Calculated properties

Within GGA-PBEsol, TiWSeS in No. 156 is found to have a density of 9.415 g/cc, a ⟨dNN⟩ of 2.455 Å, a lattice parameter a of 3.239 Å, a c of 6.652 Å and a mean separation ⟨d⟩ between tungsten and its 6 closest neighbors of 2.521 Å.
ordered AlAs0.5P0.5 in No. 156 (3/3 superlattice) was studied in GGA-PBEsol, where its density equals 3.064 g/cc, its ⟨dNN⟩ equals 2.399 Å, its lattice parameter a equals 3.942 Å, its c equals 19.32 Å, its mean separation ⟨d⟩ between phosphorus and its 4 closest neighbors equals 2.391 Å and its mean separation ⟨d⟩ between arsenic and its 4 closest neighbors equals 2.438 Å.
Within GGA-PBEsol, Ti2NbVCr2N6 in No. 156 (1/1 superlattice) is found to have a density of 6.487 g/cc, a ⟨dNN⟩ of 2.068 Å, a lattice parameter a of 2.972 Å, a c of 14.31 Å, a mean separation ⟨d⟩ between niobium and its 6 closest neighbors of 2.173 Å and a mean separation ⟨d⟩ between vanadium and its 6 closest neighbors of 2.071 Å.
Within GGA-PBEsol, KLiTa2O6 in No. 146 is found to have a density of 6.806 g/cc, a ⟨dNN⟩ of 2.011 Å, a lattice parameter a of 5.538 Å, a c of 13.88 Å and a mean separation ⟨d⟩ between tantalum and its 3 closest neighbors of 1.919 Å.
Within r²SCAN, LiSc in P4/mmm (1 + 1 superlattice) is found to have a density of 1.933 g/cc, a ⟨dNN⟩ of 3.005 Å, a lattice parameter a of 3.005 Å, a c of 4.937 Å, a mean separation ⟨d⟩ between lithium and its 12 closest neighbors of 3.173 Å and a mean separation ⟨d⟩ between scandium and its 12 closest neighbors of 3.173 Å.
Within r²SCAN, InAlSb2 in R3m is found to have a density of 4.957 g/cc, a ⟨dNN⟩ of 2.715 Å, a lattice parameter a of 4.501 Å, a c of 22.07 Å and a mean separation ⟨d⟩ between aluminum and its 4 closest neighbors of 2.712 Å.
HfZrTi2N2 in No. 6 (1/1 superlattice) was studied in GGA-PBE, where its density equals 7.686 g/cc, its ⟨dNN⟩ equals 2.150 Å, its lattice parameter a equals 5.157 Å, its b equals 3.165 Å, its c equals 5.209 Å and its β (conventional cell) equals 90.29 °.
Within GGA-PBE, Sc2AlGaN4 in P4/mmm (2 + 2 superlattice) is found to have a density of 4.787 g/cc, a ⟨dNN⟩ of 2.157 Å, a lattice parameter a of 3.091 Å, a c of 17.62 Å, a mean separation ⟨d⟩ between gallium and its 6 closest neighbors of 2.215 Å and a mean separation ⟨d⟩ between aluminum and its 6 closest neighbors of 2.167 Å.
ordered Sn0.25Si0.75 in No. 31 was studied in GGA-PBE, where its density equals 3.537 g/cc, its ⟨dNN⟩ equals 2.418 Å, its lattice parameter a equals 4.039 Å, its b equals 6.711 Å, its c equals 7.030 Å and its mean separation ⟨d⟩ between silicon and its 4 closest neighbors equals 2.459 Å.
Within GGA-PBEsol, PdSnTe2 in P21/m is found to have a density of 7.381 g/cc, a ⟨dNN⟩ of 2.685 Å, a lattice parameter a of 6.883 Å, a b of 4.450 Å, a c of 7.314 Å and a β (conventional cell) of 105.3 °.
Within GGA-PBE, TiNbCu2Al4 in No. 115 is found to have a density of 5.144 g/cc, a ⟨dNN⟩ of 2.684 Å, a lattice parameter a of 3.795 Å, a c of 8.425 Å and a mean separation ⟨d⟩ between copper and its 12 closest neighbors of 2.785 Å.
Within GGA-PBEsol, FePtB2 in No. 26 is found to have a density of 12.45 g/cc, a ⟨dNN⟩ of 1.983 Å, a lattice parameter a of 3.182 Å, a b of 4.110 Å, a c of 5.561 Å and a mean separation ⟨d⟩ between platinum and its 7 closest neighbors of 2.265 Å.
Within GGA-PBE, CuPt-ordered GaAlAs2 in R3m is found to have a density of 4.303 g/cc, a ⟨dNN⟩ of 2.487 Å, a lattice parameter a of 4.068 Å, a c of 19.92 Å and a mean separation ⟨d⟩ between arsenic and its 4 closest neighbors of 2.491 Å.
Within r²SCAN, ordered HgTe0.5Se0.5 in No. 156 (2/2 superlattice) is found to have a density of 7.733 g/cc, a ⟨dNN⟩ of 2.741 Å, a lattice parameter a of 4.516 Å, a c of 14.78 Å, a mean separation ⟨d⟩ between selenium and its 4 closest neighbors of 2.718 Å and a mean separation ⟨d⟩ between tellurium and its 4 closest neighbors of 2.820 Å.
Within GGA-PBEsol, ScVGaAs in No. 31 is found to have a density of 6.195 g/cc, a ⟨dNN⟩ of 2.557 Å, a lattice parameter a of 3.722 Å, a b of 6.712 Å, a c of 5.161 Å and a mean separation ⟨d⟩ between gallium and its 10 closest neighbors of 2.719 Å.
Within GGA-PBE, Y4AlGaN6 in P-3m1 (2 + 2 superlattice) is found to have a density of 5.772 g/cc, a ⟨dNN⟩ of 2.318 Å, a lattice parameter a of 3.344 Å, a c of 31.86 Å, a mean separation ⟨d⟩ between aluminum and its 6 closest neighbors of 2.231 Å and a mean separation ⟨d⟩ between gallium and its 6 closest neighbors of 2.259 Å.